Computed values

Calculations on dimercury(I) monofluorophosphate (Hg<sub>2</sub>PO<sub>3</sub>F) in Ibam, No. 72 with r2SCAN+rVV10 yield a net spin moment of 0.0 μ_B/atom.
Calculations on the (10-12) surface of K3I2Br in P-3m1 with r2SCAN yield a surface energy σ of 0.1 J m-2.
Calculations on Fe<sub>3</sub>Co<sub>2</sub> in I4/mmm, No. 139 with r2SCAN yield a density ρ of 8.24 g/cm³, a decomposition energy (negative if stable) of 3 meV atom⁻¹, a cohesion energy of 4.88 eV atom⁻¹ and an electronic density of states at the Fermi level N(E<sub>F</sub>) of 0.34 per eV per atom.
Calculations on YCu<sub>2</sub>Sn<sub>2</sub> in P4/nmm, No. 129 with r2SCAN yield a net spin moment of 0.0 μ_B/atom.
With r2SCAN with independent particles and HSE06's gap, at long wavelengths, we obtain for chalcopyrite MgSiAs2 in I-42d an independent-particle birefringence Δn in the long-wavelength limit of 0.024 and an index of refraction n(λ → ∞) at the independent-particle level of 2.93.
Calculations on BaSrTa2O7 in Immm with r2SCAN yield a density ρ of 7.31 g/cm³, a decomposition energy (negative if stable) of -12 meV atom⁻¹ and a cohesion energy of 6.93 eV atom⁻¹.
With r2SCAN, we obtain for Zn<sub>3</sub>InGaO<sub>6</sub> in R3m, No. 160 a density ρ of 6.13 g/cm³, a decomposition energy (negative if stable) of 14 meV atom⁻¹ and a cohesion energy of 4.22 eV atom⁻¹.
With PBEsol, we obtain for the (100) surface of YMg2In3 in Pmmm a surface energy σ of 0.8 J m-2.
Calculations on the (100) facet of Zr<sub>2</sub>Zn in I4/mmm, No. 139 with r2SCAN+rVV10 yield a surface energy σ of 2.1 J m-2.
Calculations on Ca<sub>3</sub>CrN<sub>3</sub> in Cmcm, No. 63 with r2SCAN yield an elastic shear modulus of 55 GPa and a Young's modulus (Y) of 139 GPa.
With r2SCAN, we obtain for orthorhombic holmium orthoaluminate a bulk modulus of 216 GPa.
With r2SCAN, we obtain for the (010) surface of LaPtAu2 in C2/c a work function Φ of 4.6 eV.
With r2SCAN+U, we obtain for CuCrTeO6 in Pnn2 a maximum local moment m<sub>max</sub> of 2.27 μB, a saturation magnetic polarisation J<sub>s</sub> of 0.13 T and a magnitude of the spin polarization at the Fermi level of 100 %.
Calculations on the (110) facet of dipotassium pentafluoroaluminate (K<sub>2</sub>AlF<sub>5</sub>) in P4/mmm, No. 123 with r2SCAN yield a surface energy σ of 0.4 J m-2.
With HSE06+D3, we obtain for Sm(OH)3 in P63/m (remark: 4f levels left out) a calculated E<sub>g</sub>^dir of 5.55 eV.
Calculations on the (01-12) surface of Ba3Er4O9 in R32 with r2SCAN (remark: 4f levels left out) yield an ionization potential (IP) of 4.2 eV.
With ensemble Monte Carlo (on r2SCAN's valleys corrected by HSE06), we obtain for AgAl<sub>3</sub>As<sub>2</sub>Te<sub>2</sub> in P-4m2, No. 115 an electron v<sub>d</sub> (100 kV/cm) of 1.17 10⁷ cm/s.
Calculations on CsSbSe<sub>2</sub> in P2<sub>1</sub>/c, No. 14 with r2SCAN+rVV10 yield an elastic shear modulus of 9 GPa and a Young's modulus (Y) of 23 GPa.
With vdW-DF3-opt2, we obtain for PbSe in Cmcm a net spin moment of 0.0 μ_B/atom.
Calculations on Hf2Fe3Ir in P63/mmc with phonons alone in PBEsol, with the spins held in order, at 300 K yield a phonon-limited electron mean free path at 300 K of 2.4 nm and an intrinsic (phonon-limited) resistivity ρ at 300 K of 69.94 uOhm cm.
With r2SCAN, we obtain for thorium orthogermanate (ThGeO<sub>4</sub>) in I4<sub>1</sub>/amd, No. 141 an aa component of the lattice thermal conductivity tensor at 300 K (BTE with r2SCAN force constants) of 10.69 W/mK, a b-axis lattice thermal conductivity at 300 K from the Boltzmann transport equation with r2SCAN of 10.69 W/mK, a phonon thermal conductivity along the c axis at 300 K from r2SCAN Boltzmann transport calculations of 12.26 W/mK, a phonon MFP at 50% of cumulative κ<sub>L</sub> at 300 K from the Boltzmann transport equation with r2SCAN of 56.3 nm, a κ<sub>L</sub> (avg., isotopically pure, 300 K, r2SCAN-BTE) of 11.25 W/mK and a Γ<sub>4ph</sub>/Γ<sub>total</sub> of heat-carrying phonons at 300 K (r2SCAN, BTE) of 4.0 %.
With HSE06, we obtain for Tl<sub>2</sub>Hg<sub>3</sub>Te<sub>4</sub> in C2/c, No. 15 a minimum vertical separation between the two lowest conduction bands near the CBM (HSE06, up to 5 eV) of 0.35 eV and a larger of the electron and hole density-of-states effective masses (HSE06) of 0.436 m_0.
With r2SCAN+rVV10, we obtain for Ag<sub>2</sub>GaTe<sub>3</sub> in Cc, No. 9 a cell volume per atom of 30 A^3/atom.
With HSE06, we obtain for K<sub>2</sub>Nb<sub>3</sub>Br<sub>9</sub> in C2/m, No. 12 a calculated E<sub>g</sub>^dir of 1.58 eV, a density ρ of 4.03 g/cm³ and a decomposition energy (negative if stable) of -11 meV atom⁻¹.
Calculations on LaMoO<sub>4</sub> in C2/c, No. 15 with HSE06 yield a calculated E<sub>g</sub>^dir of 1.44 eV and a calculated band gap in the presence of spin-orbit coupling of 1.43 eV.
Calculations on GdYV<sub>2</sub>O<sub>8</sub> in I-4m2, No. 119 with r2SCAN+U (remark: without scattering by spins) yield a lattice thermal conductivity along the a axis at 300 K from the Boltzmann transport equation with r2SCAN+U of 7.28 W/mK, a κ<sub>lat</sub>,b (300 K, BTE, r²SCAN+U) of 7.28 W/mK, a κ<sub>L</sub> along c at 300 K (r2SCAN+U, phonon BTE) of 8.76 W/mK, a lattice thermal conductivity along the most conductive direction at 300 K (BTE, r2SCAN+U) of 8.76 W/mK and an average lattice thermal conductivity of the isotopically pure crystal at 300 K (BTE, r2SCAN+U) of 7.80 W/mK.
Calculations on Hf<sub>3</sub>Ge in P4<sub>2</sub>/n, No. 86 with r2SCAN yield a net spin moment of 0.0 μ_B/atom.
Calculations on the (100) facet of BaNb<sub>8</sub>O<sub>14</sub> in Pbam, No. 55 with r2SCAN yield a surface energy σ of 1.4 J m-2.
Calculations on La<sub>2</sub>Au in Pnma, No. 62 with r2SCAN+D4, from the optical spectrum yield a free-carrier plasma frequency ω<sub>p</sub> of 2.82 eV.
With r2SCAN, we obtain for NaAu<sub>4</sub>In<sub>2</sub> in I4/mcm, No. 140 a net spin moment of 0.0 μ_B/atom.
With r2SCAN, we obtain for TiMoRe<sub>2</sub> in Fm-3m, No. 225 a majority-minus-minority spin polarisation of the current of 0.00 %, a smallest principal value of the plasma frequency tensor of 3.95 eV, a plasma frequency maximized over polarization directions of 3.95 eV, a product of bulk resistivity and electron mean free path of 19.3 10⁻¹⁶ Ω m², a resistivity × electron MFP, best axis of 19.3 10⁻¹⁶ Ω m² and a product of bulk resistivity and mean free path along the least favourable axis of 19.3 10⁻¹⁶ Ω m².
Calculations on Cd<sub>3</sub>Te<sub>2</sub>S in Cc, No. 9 (temperature: 300) with r2SCAN yield a phonon thermal conductivity along the c axis at 300 K from r2SCAN Boltzmann transport calculations of 3.86 W/mK.